1. Ge1 Mn2 S4 (space group No. 121): PET-OMat-S (machine-learned potential) (remark: doubtful: it relaxed to a cell whose proportions differ from the given one's by over 8%) lowest zone-center optical phonon frequency (negative if imaginary) 84.85 cm^-1
2. ScGaN2 (space group R-3m), -1% uniaxial strain along [0001]: r²SCAN (remark: doubtful: the pseudopotential, basis or grid may have caused an error) lowest zone-center optical phonon frequency (negative if imaginary) 157.7 cm^-1
3. rock-salt YN, -3% uniaxial strain along [001]: PET-OMAD-S (machine-learned potential) lowest zone-center optical phonon frequency (negative if imaginary) 188.6 cm^-1
4. SnGe12Si3 (space group P3m1), +3% biaxial strain in the (0001) plane, other dimensions held: r²SCAN lowest zone-center optical phonon frequency (negative if imaginary) 33.91 cm^-1
5. S2 Se4 Ti3 (space group No. 156): r²SCAN+D3(BJ) lowest zone-center optical phonon frequency (negative if imaginary) 26.42 cm^-1
6. Cd3 S1 Se4 Zn2 (space group No. 44), +1.5% biaxial strain in the (001) plane, other dimensions held: Stillinger-Weber (force field) lowest zone-center optical phonon frequency (negative if imaginary) 65.65 cm^-1
7. scandium selenide Sc2Se3 (space group No. 71), +1% uniaxial strain along [010], other dimensions held: PET-OMat-S (machine-learned potential) lowest zone-center optical phonon frequency (negative if imaginary) 60.02 cm^-1
8. Al1 Bi3 Ga3 P1 (space group No. 38): r²SCAN lowest zone-center optical phonon frequency (negative if imaginary) 30.48 cm^-1
9. NaRhSe2 (space group P-3m1): PBEsol lowest zone-center optical phonon frequency (negative if imaginary) 118.5 cm^-1
10. Ta-Pt-Cu compound Ta3Pt4Cu (space group No. 47): HISS lowest zone-center optical phonon frequency (negative if imaginary) 46.88 cm^-1
11. cesium lead zinc fluoride Cs2PbZnF6 (space group No. 225), on the lattice of Rb2PbZnF6: PBEsol lowest zone-center optical phonon frequency (negative if imaginary) 68.93 cm^-1, ⟨ε_∞⟩ 2.983, mean long-wavelength refractive index 1.727, Δn (n_e − n_o) 0.000
12. cesium rubidium gold bromide CsRbAuBr (space group No. 216): PBEsol lowest zone-center optical phonon frequency (negative if imaginary) 49.41 cm^-1, ⟨ε_∞⟩ 3.962, mean long-wavelength refractive index 1.991, Δn (n_e − n_o) 0.000